{"compound": "WRu3In2", "space_group": "No. 123", "method": "GGA-PBEsol", "electronic density of states near the Fermi level (within about 0.2 eV) [states/eV per atom]": 0.639, "Hill-averaged shear modulus GH [GPa]": 74.52, "E_Hill [GPa]": 200.3, "elastic stiffness constant C11 [GPa]": 265.7, "elastic stiffness constant C12 [GPa]": 202.9, "elastic stiffness constant C13 [GPa]": 178.1}
{"compound": "CaFe2SiP", "space_group": "No. 107", "method": "vdW-DF-cx", "V/N [Å³ per atom]": 14.4}
{"compound": "Ca2CdNSb", "space_group": "No. 123", "system": "same cell size and shape as Ca2ZnNSb", "method": "r²SCAN", "average nearest-neighbor distance [Å]": 2.444, "Cd-site bond length averaged over the 2 nearest neighbours [Å]": 2.011}
{"compound": "Sr4H5F3", "space_group": "P-43m", "method": "GGA-PBEsol", "longitudinal acoustic velocity (polycrystalline average) [km s⁻¹]": 5.031, "transverse elastic wave velocity in the polycrystal [km s⁻¹]": 2.898, "Debye temperature derived from elastic moduli [K]": 379.6}
{"compound": "WSTe", "space_group": "No. 160", "system": "under biaxial strain of +1% in the (0001) plane", "method": "r2SCAN+D3(BJ)", "V/N [Å³ per atom]": 21.9}
{"compound": "La2RhAu", "space_group": "No. 160", "method": "HSE", "lowest ω_opt(Γ) (< 0 if imaginary) [1/cm]": 65.12}
{"compound": "C15 TiCr2", "system": "under biaxial strain of +3% in the (001) plane", "method": "HSE", "remark": "without LO-TO splitting", "maximum zone-center phonon frequency (no LO-TO splitting) [1/cm]": 390}
{"compound": "Hf2TiSiO8", "space_group": "No. 119", "system": "P = 6 GPa", "method": "TM", "V/N [Å³ per atom]": 11.2}
{"compound": "ordered MoSi0.5Ge1.5", "space_group": "No. 5", "method": "MACE-MPA-0 (machine-learned potential)", "remark": "without LO-TO splitting", "maximum zone-center phonon frequency (no LO-TO splitting) [1/cm]": 285}
{"compound": "Mg2ZnBi2", "space_group": "No. 156", "method": "rev-vdW-DF2", "electronic density of states near the Fermi level (within about 0.2 eV) [states/eV per atom]": 0.208}
{"compound": "Nb4TaMo3", "space_group": "No. 123", "method": "r2SCAN+SOC", "electronic density of states near the Fermi level (within about 0.2 eV) [states/eV per atom]": 0.832}
{"compound": "Pb3SnSeS3", "space_group": "No. 8", "method": "GGA-PBEsol", "ΔHf [eV atom⁻¹]": -0.53}
{"compound": "ordered Ge0.5SiSn0.5C", "space_group": "No. 156", "system": "sheared by +1.8% between the [1-100] and [11-20] axes", "method": "DFT-LDA", "electronic density of states near the Fermi level (within about 0.2 eV) [states/eV per atom]": 0.144}
{"compound": "TaPt5", "space_group": "No. 12", "system": "under biaxial strain of +3% in the (001) plane", "method": "HSE", "calculated band-gap energy [eV]": 0.00}
{"compound": "Sn3S2SeTe3", "space_group": "No. 146", "method": "r2SCAN+rVV10", "V/N [Å³ per atom]": 28.3}
{"compound": "HgGaAlTe2Se2", "space_group": "No. 5", "method": "rMS-RPBEl", "ΔHf [eV atom⁻¹]": -0.45}